NbMoPt6 in P-6m2 / LDA (remark: doubtful: it includes the strain energy of another functional's geometry) / energy of mixing from MoPt3 and NbPt3 in the P63/mmc structure -2.401 meV/atom